Compound  Case  Functional  Remark  Result
a-In–Ga–Zn–O with cation ratio In:Ga:Zn = 3:1:1  O atom (neighbours Zn at 1.84 Å (which has 3 O), Zn at 1.89 Å (4 O), In at 2.07 Å (5 O); 2.65 Å from the defect) at an O vacancy (charge 0; the missing O was bonded to 3 In and 1 Zn; nearest metals In at 1.8 Å, In at 2.1 Å, Zn at 2.4 Å, In at 2.4 Å and Ga at 2.9 Å), broadening width 1 eV, energies corrected to reproduce the experimental peak in ZnO  LAK with a full core hole on r²SCAN geometries  such values missed their lab check; a learned potential made the glass  onset of the O K-edge absorption (where the cross-section reaches 0.25 Mb) 531.61 eV; centroid of the O K-edge absorption (over 528 to 548 eV) 538.58 eV; peak energy of the O K-edge absorption (1st of 3 peaks) 533.2 eV; peak energy of the O K-edge absorption (2nd of 3 peaks) 534.9 eV; peak energy of the O K-edge absorption (3rd of 3 peaks) 546.6 eV
a-In–Ga–Zn–O with cation ratio In:Ga:Zn = 1:4:1  O atom (neighbours Zn at 1.95 Å (which has 5 O), Ga at 1.98 Å (5 O), Ga at 1.99 Å (5 O), Ga at 2.02 Å (5 O)), undefected host, quenched structure no. 6, broadening width 1 eV, energies corrected to reproduce the experimental peak in ZnO  r²SCAN with a full core hole  such values missed their lab check; a learned potential made the glass  onset of the O K-edge absorption (where the cross-section reaches 0.25 Mb) 532.79 eV; centroid of the O K-edge absorption (over 528 to 548 eV) 539.08 eV; peak energy of the O K-edge absorption (1st of 2 peaks) 535.2 eV; peak energy of the O K-edge absorption (2nd of 2 peaks) 538.6 eV
amorphous GaZnO_x (Ga/Zn = 1/1)  O atom (neighbours Ga at 1.82 Å (which has 4 O), Ga at 1.83 Å (4 O), Zn at 1.96 Å (4 O)), undefected host, quenched structure no. 3, broadening width 1 eV, energies corrected to reproduce the experimental peak in ZnO  r²SCAN with half a core hole  such values missed their lab check; a learned potential made the glass  onset of the O K-edge absorption (where the cross-section reaches 0.25 Mb) 532.99 eV; centroid of the O K-edge absorption (over 528 to 548 eV) 539.20 eV; peak energy of the O K-edge absorption (1st of 2 peaks) 536.5 eV; peak energy of the O K-edge absorption (2nd of 2 peaks) 538.4 eV
a-Ga2O3  O atom (neighbours Ga at 1.83 Å (which has 4 O), Ga at 1.86 Å (4 O), Ga at 1.92 Å (5 O)), undefected host, quenched structure no. 5, broadening width 1 eV, energies corrected to reproduce the experimental peak in ZnO  r²SCAN with a full core hole  such values missed their lab check; a learned potential made the glass  onset of the O K-edge absorption (where the cross-section reaches 0.25 Mb) 533.29 eV; centroid of the O K-edge absorption (over 528 to 548 eV) 538.79 eV; peak energy of the O K-edge absorption (1st of 2 peaks) 535.7 eV; peak energy of the O K-edge absorption (2nd of 2 peaks) 537.8 eV
amorphous GaZnO_x (Ga/Zn = 1/5)  O atom (neighbours Ga at 1.79 Å (which has 4 O), Zn at 1.92 Å (3 O), Zn at 1.93 Å (4 O); 2.71 Å from the defect) at an O vacancy (charge 0; the missing O was bonded to 1 Ga and 2 Zn; nearest metals Ga at 1.6 Å, Zn at 1.6 Å, Zn at 1.7 Å, Zn at 3.2 Å and Ga at 3.3 Å), broadening width 1 eV, energies corrected to reproduce the experimental peak in ZnO  r²SCAN with half a core hole  such values missed their lab check; a learned potential made the glass  onset of the O K-edge absorption (where the cross-section reaches 0.25 Mb) 531.93 eV; centroid of the O K-edge absorption (over 528 to 548 eV) 538.90 eV; peak energy of the O K-edge absorption (1st of 2 peaks) 536.7 eV; peak energy of the O K-edge absorption (2nd of 2 peaks) 541.4 eV
amorphous Ga-Zn oxide (Ga:Zn = 5:1)  O atom (neighbours Ga at 1.82 Å (which has 4 O), Ga at 1.91 Å (4 O), Ga at 2.06 Å (6 O); 2.67 Å from the defect) at an O vacancy (charge 0; the missing O was bonded to 3 Ga; nearest metals Ga at 1.6 Å, Ga at 1.6 Å, Ga at 2.3 Å, Ga at 3.3 Å and Ga at 3.7 Å), 1 eV broadening, energy scale calibrated to ZnO's measured peak  LAK with a full core hole on r²SCAN geometries  such values missed their lab check; a learned potential made the glass  onset of the O K-edge absorption (where the cross-section reaches 0.25 Mb) 532.29 eV; centroid of the O K-edge absorption (over 528 to 548 eV) 538.63 eV; peak energy of the O K-edge absorption (1st of 2 peaks) 536.1 eV; peak energy of the O K-edge absorption (2nd of 2 peaks) 541.6 eV
amorphous Ga-Zn oxide (Ga:Zn = 2:1)  O atom (neighbours Ga at 1.83 Å (which has 4 O), Ga at 1.87 Å (4 O), Ga at 2.04 Å (5 O)), defect-free, quenched sample 1, 1 eV broadening, energy scale calibrated to ZnO's measured peak  r²SCAN with a full core hole  such values missed their lab check; a learned potential made the glass  onset of the O K-edge absorption (where the cross-section reaches 0.25 Mb) 532.32 eV; centroid of the O K-edge absorption (over 528 to 548 eV) 539.12 eV; peak energy of the O K-edge absorption (1st of 2 peaks) 534.2 eV; peak energy of the O K-edge absorption (2nd of 2 peaks) 538.0 eV
amorphous In-Ga-Zn oxide (In:Ga:Zn = 2:1:3)  O atom (neighbours Zn at 2.01 Å (which has 4 O), In at 2.14 Å (5 O), In at 2.14 Å (5 O), In at 2.37 Å (5 O)), defect-free, quenched sample 2, 1 eV broadening, energy scale calibrated to ZnO's measured peak  LAK with a full core hole on r²SCAN geometries  such values missed their lab check; a learned potential made the glass  onset of the O K-edge absorption (where the cross-section reaches 0.25 Mb) 531.59 eV; centroid of the O K-edge absorption (over 528 to 548 eV) 537.97 eV; peak energy of the O K-edge absorption (1st of 3 peaks) 532.9 eV; peak energy of the O K-edge absorption (2nd of 3 peaks) 537.0 eV; peak energy of the O K-edge absorption (3rd of 3 peaks) 539.0 eV
a-In–Ga–Zn–O with cation ratio In:Ga:Zn = 1:1:2  O atom (neighbours Zn at 1.95 Å (which has 4 O), Zn at 2.00 Å (4 O), Zn at 2.04 Å (4 O), Zn at 2.07 Å (4 O)), undefected host, quenched structure no. 6, broadening width 1 eV, energies corrected to reproduce the experimental peak in ZnO  r²SCAN with half a core hole  such values missed their lab check; a learned potential made the glass  onset of the O K-edge absorption (where the cross-section reaches 0.25 Mb) 531.74 eV; centroid of the O K-edge absorption (over 528 to 548 eV) 538.45 eV; peak energy of the O K-edge absorption (1st of 2 peaks) 534.9 eV; peak energy of the O K-edge absorption (2nd of 2 peaks) 537.2 eV
amorphous In-Zn oxide (In:Zn = 1:2)  O atom (neighbours Zn at 2.02 Å (which has 4 O), In at 2.14 Å (6 O), In at 2.18 Å (6 O)), defect-free, quenched sample 5, 1 eV broadening, energy scale calibrated to ZnO's measured peak  r²SCAN with a full core hole  such values missed their lab check; a learned potential made the glass  onset of the O K-edge absorption (where the cross-section reaches 0.25 Mb) 531.05 eV; centroid of the O K-edge absorption (over 528 to 548 eV) 538.22 eV; peak energy of the O K-edge absorption (1st of 4 peaks) 532.9 eV; peak energy of the O K-edge absorption (2nd of 4 peaks) 538.5 eV; peak energy of the O K-edge absorption (3rd of 4 peaks) 541.8 eV; peak energy of the O K-edge absorption (4th of 4 peaks) 546.8 eV
a-In2O3  random O atom, defectless  r²SCAN with a full core hole  such values missed their lab check; a learned potential made the glass  onset of the O K-edge absorption (where the cross-section reaches 0.25 Mb, with 1 eV broadening, calibrated to ZnO's measured peak, mean over 56 sites) 531.54 eV; onset of the O K-edge absorption (where the cross-section reaches 0.25 Mb, with 1 eV broadening, calibrated to ZnO's measured peak, lowest of 56 sites) 531.03 eV; onset of the O K-edge absorption (where the cross-section reaches 0.25 Mb, with 1 eV broadening, calibrated to ZnO's measured peak, highest of 56 sites) 532.16 eV; scatter (1σ) of the onset of the O K-edge absorption (over 56 sites) 0.29 eV; onset of the O K-edge absorption (where the cross-section reaches 0.25 Mb, with 1 eV broadening, calibrated to ZnO's measured peak, mean over the 19 sites where it's bonded to 3 In) 531.30 eV; onset of the O K-edge absorption (where the cross-section reaches 0.25 Mb, with 1 eV broadening, calibrated to ZnO's measured peak, mean over the 37 sites where it's bonded to 4 In) 531.66 eV
amorphous InGaO_x (In/Ga = 1/5)  O atom (neighbours Ga at 1.86 Å (which has 5 O), Ga at 1.89 Å (5 O), Ga at 1.91 Å (4 O)), undefected host, quenched structure no. 6, broadening width 1 eV, energies corrected to reproduce the experimental peak in ZnO  LAK with a full core hole on r²SCAN geometries  such values missed their lab check; a learned potential made the glass  onset of the O K-edge absorption (where the cross-section reaches 0.25 Mb) 532.89 eV; centroid of the O K-edge absorption (over 528 to 548 eV) 538.69 eV; peak energy of the O K-edge absorption (1st of 3 peaks) 534.9 eV; peak energy of the O K-edge absorption (2nd of 3 peaks) 540.0 eV; peak energy of the O K-edge absorption (3rd of 3 peaks) 545.2 eV
amorphous InGaZnO4 of low density (5.24 g/cm³)  O atom (neighbours Ga at 1.91 Å (which has 4 O), Zn at 2.08 Å (5 O), In at 2.16 Å (6 O), In at 2.16 Å (5 O)), defect-free, quenched sample 6, 1 eV broadening, energy scale calibrated to ZnO's measured peak  r²SCAN with a full core hole  such values missed their lab check; a learned potential made the glass  onset of the O K-edge absorption (where the cross-section reaches 0.25 Mb) 532.05 eV; centroid of the O K-edge absorption (over 528 to 548 eV) 538.74 eV; peak energy of the O K-edge absorption (1st of 4 peaks) 533.5 eV; peak energy of the O K-edge absorption (2nd of 4 peaks) 536.4 eV; peak energy of the O K-edge absorption (3rd of 4 peaks) 538.5 eV; peak energy of the O K-edge absorption (4th of 4 peaks) 545.8 eV
a-In–Ga–Zn–O with cation ratio In:Ga:Zn = 5:1:3  O atom (of a hydroxyl; neighbours In at 2.21 Å (which has 6 O), In at 2.24 Å (5 O), In at 2.37 Å (6 O); H at 0.992 Å; 0.99 Å from the defect) at interstitial H (charge +1; as a hydroxyl; nearest metals Ga at 2.5 Å, In at 2.6 Å, In at 2.6 Å, In at 2.9 Å and In at 3.1 Å), broadening width 1 eV, energies corrected to reproduce the experimental peak in ZnO  LAK with a full core hole on r²SCAN geometries  such values missed their lab check; a learned potential made the glass  onset of the O K-edge absorption (where the cross-section reaches 0.25 Mb) 533.13 eV; centroid of the O K-edge absorption (over 528 to 548 eV) 539.40 eV; peak energy of the O K-edge absorption (1st of 3 peaks) 535.1 eV; peak energy of the O K-edge absorption (2nd of 3 peaks) 538.9 eV; peak energy of the O K-edge absorption (3rd of 3 peaks) 546.7 eV
a-In–Ga–Zn–O with cation ratio In:Ga:Zn = 3:2:1  O atom (neighbours Ga at 1.91 Å (which has 5 O), In at 2.06 Å (6 O), In at 2.18 Å (6 O), In at 2.32 Å (6 O); 2.36 Å from the defect) at an O vacancy (charge +2; the missing O was bonded to 3 In and 1 Zn; nearest metals In at 2.3 Å, In at 2.3 Å, Zn at 2.5 Å, In at 2.5 Å and Ga at 3.4 Å), broadening width 1 eV, energies corrected to reproduce the experimental peak in ZnO  r²SCAN with half a core hole  such values missed their lab check; a learned potential made the glass; includes a lasting rearrangement of the glass  onset of the O K-edge absorption (where the cross-section reaches 0.25 Mb) 532.11 eV; centroid of the O K-edge absorption (over 528 to 548 eV) 539.08 eV; peak energy of the O K-edge absorption (1st of 4 peaks) 534.1 eV; peak energy of the O K-edge absorption (2nd of 4 peaks) 539.2 eV; peak energy of the O K-edge absorption (3rd of 4 peaks) 542.9 eV; peak energy of the O K-edge absorption (4th of 4 peaks) 546.0 eV
a-In–Ga–Zn–O with cation ratio In:Ga:Zn = 2:3:1  O atom (neighbours Ga at 1.91 Å (which has 5 O), Ga at 1.92 Å (6 O), Ga at 1.96 Å (6 O)), undefected host, quenched structure no. 4, broadening width 1 eV, energies corrected to reproduce the experimental peak in ZnO  r²SCAN with half a core hole  such values missed their lab check; a learned potential made the glass  onset of the O K-edge absorption (where the cross-section reaches 0.25 Mb) 533.08 eV; centroid of the O K-edge absorption (over 528 to 548 eV) 539.48 eV; peak energy of the O K-edge absorption (1st of 3 peaks) 534.6 eV; peak energy of the O K-edge absorption (2nd of 3 peaks) 538.9 eV; peak energy of the O K-edge absorption (3rd of 3 peaks) 541.8 eV
amorphous InGaO_x (In/Ga = 1/2)  O atom (neighbours Ga at 1.94 Å (which has 5 O), In at 2.20 Å (6 O), In at 2.22 Å (5 O), In at 2.46 Å (5 O); 1.55 Å from the defect) at an O vacancy (charge 0; the missing O was bonded to 2 In and 1 Ga; nearest metals Ga at 1.6 Å, In at 1.7 Å, In at 2.7 Å, In at 2.9 Å and Ga at 3.4 Å), broadening width 1 eV, energies corrected to reproduce the experimental peak in ZnO  LAK with a full core hole on r²SCAN geometries  such values missed their lab check; a learned potential made the glass  onset of the O K-edge absorption (where the cross-section reaches 0.25 Mb) 530.82 eV; centroid of the O K-edge absorption (over 528 to 548 eV) 538.64 eV; peak energy of the O K-edge absorption (1st of 4 peaks) 531.6 eV; peak energy of the O K-edge absorption (2nd of 4 peaks) 533.7 eV; peak energy of the O K-edge absorption (3rd of 4 peaks) 539.5 eV; peak energy of the O K-edge absorption (4th of 4 peaks) 545.8 eV
amorphous InGaO_x (In/Ga = 1/1)  O atom (neighbours Ga at 1.94 Å (which has 4 O), Ga at 1.97 Å (5 O), In at 2.04 Å (4 O)), undefected host, quenched structure no. 7, broadening width 1 eV, energies corrected to reproduce the experimental peak in ZnO  r²SCAN with half a core hole  such values missed their lab check; a learned potential made the glass  onset of the O K-edge absorption (where the cross-section reaches 0.25 Mb) 530.86 eV; centroid of the O K-edge absorption (over 528 to 548 eV) 539.04 eV; peak energy of the O K-edge absorption (1st of 3 peaks) 532.0 eV; peak energy of the O K-edge absorption (2nd of 3 peaks) 534.8 eV; peak energy of the O K-edge absorption (3rd of 3 peaks) 541.2 eV
amorphous In-Ga oxide (In:Ga = 3:1)  hydroxyl's O at interstitial H (charge +1)  r²SCAN with half a core hole  such values missed their lab check; a learned potential made the glass; some sites aren't minima in HSE06; some sites include a lasting rearrangement of the glass  onset of the O K-edge absorption (where the cross-section reaches 0.25 Mb, with 1 eV broadening, calibrated to ZnO's measured peak, mean over the 3 sites where it's bonded to 1 In and 1 Ga) 533.35 eV; centroid of the O K-edge absorption (over 528 to 548 eV, with 1 eV broadening, calibrated to ZnO's measured peak, mean over 33 sites) 539.94 eV; centroid of the O K-edge absorption (over 528 to 548 eV, with 1 eV broadening, calibrated to ZnO's measured peak, lowest of 33 sites) 539.37 eV; centroid of the O K-edge absorption (over 528 to 548 eV, with 1 eV broadening, calibrated to ZnO's measured peak, highest of 33 sites) 540.87 eV; scatter (1σ) of the centroid of the O K-edge absorption (over 33 sites) 0.34 eV; centroid of the O K-edge absorption (over 528 to 548 eV, with 1 eV broadening, calibrated to ZnO's measured peak, mean over the 9 sites where it's bonded to 2 In and 1 Ga) 540.16 eV
a-In–Ga–Zn–O with cation ratio In:Ga:Zn = 1:3:2  O atom (neighbours Zn at 1.94 Å (which has 4 O), Zn at 2.01 Å (4 O), Zn at 2.06 Å (4 O), In at 2.17 Å (6 O)), undefected host, quenched structure no. 8, broadening width 1 eV, energies corrected to reproduce the experimental peak in ZnO  LAK with a full core hole on r²SCAN geometries  such values missed their lab check; a learned potential made the glass  onset of the O K-edge absorption (where the cross-section reaches 0.25 Mb) 532.03 eV; centroid of the O K-edge absorption (over 528 to 548 eV) 538.34 eV; peak energy of the O K-edge absorption (1st of 2 peaks) 533.7 eV; peak energy of the O K-edge absorption (2nd of 2 peaks) 538.1 eV
a-In–Ga–Zn–O with cation ratio In:Ga:Zn = 4:1:1  O atom (neighbours Ga at 1.89 Å (which has 5 O), In at 2.27 Å (5 O), In at 2.28 Å (6 O), In at 2.34 Å (7 O)), undefected host, quenched structure no. 6, broadening width 1 eV, energies corrected to reproduce the experimental peak in ZnO  LAK with a full core hole on r²SCAN geometries  such values missed their lab check; a learned potential made the glass  onset of the O K-edge absorption (where the cross-section reaches 0.25 Mb) 531.93 eV; centroid of the O K-edge absorption (over 528 to 548 eV) 538.33 eV; peak energy of the O K-edge absorption (1st of 2 peaks) 533.7 eV; peak energy of the O K-edge absorption (2nd of 2 peaks) 537.7 eV
amorphous In-Zn oxide (In:Zn = 1:5)  O atom (of a hydroxyl; neighbours Zn at 1.97 Å (which has 5 O), Zn at 2.05 Å (5 O), Zn at 2.09 Å (5 O); H at 0.969 Å; 0.97 Å from the defect) at interstitial H (charge +1; as a hydroxyl; nearest metals Zn at 2.4 Å, Zn at 2.5 Å, Zn at 2.5 Å, Zn at 2.6 Å and Zn at 2.6 Å), 1 eV broadening, energy scale calibrated to ZnO's measured peak  LAK with a full core hole on r²SCAN geometries  such values missed their lab check; a learned potential made the glass; includes a lasting rearrangement of the glass  onset of the O K-edge absorption (where the cross-section reaches 0.25 Mb) 533.38 eV; centroid of the O K-edge absorption (over 528 to 548 eV) 539.61 eV; peak energy of the O K-edge absorption (the only peak) 538.8 eV
a-In–Ga–Zn–O with cation ratio In:Ga:Zn = 1:2:1  O atom (neighbours Ga at 1.82 Å (which has 4 O), Ga at 1.94 Å (5 O), In at 2.05 Å (5 O)), undefected host, quenched structure no. 7, broadening width 1 eV, energies corrected to reproduce the experimental peak in ZnO  r²SCAN with half a core hole  such values missed their lab check; a learned potential made the glass  onset of the O K-edge absorption (where the cross-section reaches 0.25 Mb) 532.38 eV; centroid of the O K-edge absorption (over 528 to 548 eV) 539.24 eV; peak energy of the O K-edge absorption (1st of 3 peaks) 535.1 eV; peak energy of the O K-edge absorption (2nd of 3 peaks) 538.3 eV; peak energy of the O K-edge absorption (3rd of 3 peaks) 542.4 eV
a-In–Ga–Zn–O with cation ratio In:Ga:Zn = 2:1:1  O atom (neighbours In at 2.05 Å (which has 5 O), In at 2.09 Å (6 O), In at 2.19 Å (6 O); 2.94 Å from the defect) at an O vacancy (charge 0; the missing O was bonded to 1 In, 2 Ga and 1 Zn; nearest metals Ga at 1.6 Å, Ga at 1.6 Å, In at 2.2 Å, Zn at 2.4 Å and In at 3.7 Å), broadening width 1 eV, energies corrected to reproduce the experimental peak in ZnO  r²SCAN with half a core hole  such values missed their lab check; a learned potential made the glass  onset of the O K-edge absorption (where the cross-section reaches 0.25 Mb) 530.65 eV; centroid of the O K-edge absorption (over 528 to 548 eV) 538.15 eV; peak energy of the O K-edge absorption (1st of 2 peaks) 533.0 eV; peak energy of the O K-edge absorption (2nd of 2 peaks) 538.1 eV
a-In–Ga–Zn–O with cation ratio In:Ga:Zn = 4:2:3  O atom (neighbours Ga at 1.83 Å (which has 4 O), Zn at 2.00 Å (4 O), In at 2.11 Å (5 O); 2.72 Å from the defect) at an O vacancy (charge 0; the missing O was bonded to 2 In and 2 Zn; nearest metals Zn at 1.8 Å, In at 1.9 Å, Zn at 2.1 Å, In at 2.4 Å and Ga at 3.4 Å), broadening width 1 eV, energies corrected to reproduce the experimental peak in ZnO  r²SCAN with half a core hole  such values missed their lab check; a learned potential made the glass  onset of the O K-edge absorption (where the cross-section reaches 0.25 Mb) 530.95 eV; centroid of the O K-edge absorption (over 528 to 548 eV) 539.01 eV; peak energy of the O K-edge absorption (1st of 5 peaks) 533.2 eV; peak energy of the O K-edge absorption (2nd of 5 peaks) 537.8 eV; peak energy of the O K-edge absorption (3rd of 5 peaks) 539.7 eV; peak energy of the O K-edge absorption (4th of 5 peaks) 542.2 eV
a-In–Ga–Zn–O with cation ratio In:Ga:Zn = 2:1:2  O atom (neighbours Zn at 2.04 Å (which has 5 O), Zn at 2.04 Å (5 O), In at 2.11 Å (5 O), In at 2.13 Å (6 O)), undefected host, quenched structure no. 5, broadening width 1 eV, energies corrected to reproduce the experimental peak in ZnO  r²SCAN with half a core hole  such values missed their lab check; a learned potential made the glass  onset of the O K-edge absorption (where the cross-section reaches 0.25 Mb) 531.70 eV; centroid of the O K-edge absorption (over 528 to 548 eV) 538.63 eV; peak energy of the O K-edge absorption (1st of 4 peaks) 533.2 eV; peak energy of the O K-edge absorption (2nd of 4 peaks) 535.8 eV; peak energy of the O K-edge absorption (3rd of 4 peaks) 540.2 eV; peak energy of the O K-edge absorption (4th of 4 peaks) 543.0 eV
amorphous InGaO_x (In/Ga = 2/1)  O atom (neighbours Ga at 1.82 Å (which has 4 O), In at 2.06 Å (6 O), In at 2.06 Å (6 O)), undefected host, quenched structure no. 7, broadening width 1 eV, energies corrected to reproduce the experimental peak in ZnO  LAK with a full core hole on r²SCAN geometries  such values missed their lab check; a learned potential made the glass  onset of the O K-edge absorption (where the cross-section reaches 0.25 Mb) 531.61 eV; centroid of the O K-edge absorption (over 528 to 548 eV) 539.20 eV; peak energy of the O K-edge absorption (1st of 4 peaks) 533.6 eV; peak energy of the O K-edge absorption (2nd of 4 peaks) 535.8 eV; peak energy of the O K-edge absorption (3rd of 4 peaks) 541.0 eV; peak energy of the O K-edge absorption (4th of 4 peaks) 547.3 eV
a-In–Ga–Zn–O with cation ratio In:Ga:Zn = 2:2:1  mean spectrum of 64 random O atoms, no defects, spectrum broadened by 1 eV and calibrated in energy to the experimental ZnO peak  r²SCAN with a full core hole  such values missed their lab check; a learned potential made the glass  onset of the O K-edge absorption (where the cross-section reaches 0.25 Mb) 531.92 eV; centroid of the O K-edge absorption (over 528 to 548 eV) 538.49 eV; peak energy of the O K-edge absorption (the only peak) 534.0 eV